BaIr (space group P6_3/mmc, no. 194) | PBE | density: 8.91 g/cm³ | energy above competing phases: -174 meV/atom | cohesive energy: 4.83 eV/atom | states at Fermi level: 0.44 per eV per atom
Cd(NH3)2I2 (space group Imma) | r2SCAN+rVV10 | density: 3.83 g/cm³ | cohesive energy: 3.06 eV/atom
HfPdGe (space group Pnma, no. 62) | r²SCAN | density: 11.81 g/cm³ | energy above competing phases: -128 meV/atom | cohesive energy: 5.64 eV/atom | states at Fermi level: 0.05 per eV per atom
CsKWO4 (space group C2/m) | r²SCAN | density: 4.73 g/cm³ | energy above competing phases: 22 meV/atom | cohesive energy: 5.32 eV/atom
Cu2BeTe2 (space group P-4m2, no. 115) | r²SCAN | density: 6.37 g/cm³ | energy above competing phases: 186 meV/atom | cohesive energy: 3.27 eV/atom
Mn2FeTaO6 (space group R3, no. 146) | r2SCAN+U | density: 6.59 g/cm³
BaCN2 (space group Pnnm) | r²SCAN | density: 3.80 g/cm³ | energy above competing phases: -442 meV/atom | cohesive energy: 5.75 eV/atom [measured: BaCN2 (orthorhombic, Pn21a or Pnma): density 3.11 g/cm³ (single crystal, X-ray density, X-ray diffraction)]
spinel Y2CdSe4 | r2SCAN+rVV10 | density: 5.05 g/cm³ | energy above competing phases: 3 meV/atom | cohesive energy: 4.74 eV/atom
Ba3Al5 (space group P63/mmc) | r²SCAN | density: 3.87 g/cm³ | energy above competing phases: 4 meV/atom | cohesive energy: 3.30 eV/atom | states at Fermi level: 0.42 per eV per atom
beta-Na2ThF6 | r²SCAN | density: 5.56 g/cm³ | energy above competing phases: -33 meV/atom | cohesive energy: 5.31 eV/atom
ZrGa2 (space group Cmmm, no. 65) | r²SCAN | density: 7.21 g/cm³ | energy above competing phases: 26 meV/atom | cohesive energy: 4.41 eV/atom | states at Fermi level: 0.31 per eV per atom
Zr2CuGe4 (space group Cmcm, no. 63) | r²SCAN | density: 7.39 g/cm³ | energy above competing phases: -5 meV/atom | cohesive energy: 4.96 eV/atom | states at Fermi level: 0.27 per eV per atom
tetragonal CsPb2Br5 | r2SCAN+rVV10 | density: 5.87 g/cm³ | energy above competing phases: -17 meV/atom | cohesive energy: 3.14 eV/atom
O3-NaScO2 (space group R-3m, no. 166) | r²SCAN | density: 3.56 g/cm³ | energy above competing phases: -195 meV/atom | cohesive energy: 5.81 eV/atom
CsNi4H2Se2 (space group Cmmm, no. 65) | PBE | density: 6.39 g/cm³ | energy above competing phases: 42 meV/atom | cohesive energy: 3.59 eV/atom | states at Fermi level: 0.84 per eV per atom
Sr2CoFeO6 (space group P4/mmm, no. 123) | r2SCAN+U | density: 5.65 g/cm³ | energy above competing phases: 47 meV/atom | states at Fermi level: 0.14 per eV per atom
CsCe2N3 (space group P-3m1, no. 164) | r2SCAN+rVV10 | density: 6.69 g/cm³ | energy above competing phases: 8 meV/atom | cohesive energy: 5.26 eV/atom
BaSc4Au3In (space group P4/nmm, no. 129) | r²SCAN | density: 7.73 g/cm³ | energy above competing phases: 45 meV/atom | cohesive energy: 4.13 eV/atom | states at Fermi level: 0.59 per eV per atom
Pt2PdSi (space group I4/mcm, no. 140) | r²SCAN | density: 14.86 g/cm³ | energy above competing phases: 80 meV/atom | cohesive energy: 5.55 eV/atom | states at Fermi level: 0.19 per eV per atom
LaMgI5 (space group Cmcm, no. 63) | r2SCAN+rVV10 | density: 4.99 g/cm³ | energy above competing phases: 21 meV/atom | cohesive energy: 3.42 eV/atom
BaScSn (space group P4/nmm) | PBE | density: 4.83 g/cm³ | energy above competing phases: 36 meV/atom | cohesive energy: 3.64 eV/atom | states at Fermi level: 0.99 per eV per atom
brucite Mg(OH)2 | r²SCAN | density: 2.42 g/cm³ | energy above competing phases: -20 meV/atom | cohesive energy: 4.28 eV/atom [measured: density 2.39 g/cm³ (brucite, from specific gravity), cohesive energy 2005.9 kJ/mol (298.15 K, atomisation enthalpy at 298 K)]
monazite-type LaAsO4 (space group P21/c) | r2SCAN+rVV10 | density: 5.60 g/cm³ | energy above competing phases: -204 meV/atom | cohesive energy: 5.78 eV/atom
YTiO3I (space group C2/m, no. 12) | r²SCAN | density: 4.37 g/cm³ | energy above competing phases: 10 meV/atom | cohesive energy: 6.24 eV/atom
h-MgO (space group P6_3/mmc, no. 194) | r²SCAN | density: 3.04 g/cm³ | energy above competing phases: 62 meV/atom | cohesive energy: 5.19 eV/atom [measured: MgO (Fm-3m): cohesive energy 1000 kJ/mol; MgO (magnesia, Fm-3m): density 3.58 g/cm³]
YRhSb (space group Pnma) | r²SCAN | density: 8.17 g/cm³ | energy above competing phases: -56 meV/atom | cohesive energy: 5.14 eV/atom | states at Fermi level: 0.45 per eV per atom
Fe2PdAs2Se4 (space group P2_1/c, no. 14) | r2SCAN+rVV10 | density: 7.37 g/cm³ | energy above competing phases: 100 meV/atom | cohesive energy: 3.72 eV/atom | states at Fermi level: 0.32 per eV per atom
Pd5AgTe2 (space group I4/mmm) | r2SCAN+rVV10 | density: 9.59 g/cm³ | energy above competing phases: 88 meV/atom | cohesive energy: 3.99 eV/atom | states at Fermi level: 0.76 per eV per atom
L12 Pt3Zn (space group Pm-3m, no. 221) | PBEsol | density: 18.58 g/cm³ | states at Fermi level: 0.90 per eV per atom
Pb3Mg4TiO12 (space group R3) | r2SCAN+rVV10 | density: 6.88 g/cm³ | energy above competing phases: 41 meV/atom | cohesive energy: 4.96 eV/atom
LaIrZnSnSi (space group P4/nmm, no. 129) | r²SCAN | density: 8.77 g/cm³ | cohesive energy: 4.88 eV/atom | states at Fermi level: 0.339 per eV per atom
LaIrAgGe2 (space group P4/nmm, no. 129) | r²SCAN | density: 9.69 g/cm³ | energy above competing phases: 9 meV/atom | cohesive energy: 5.04 eV/atom | states at Fermi level: 0.47 per eV per atom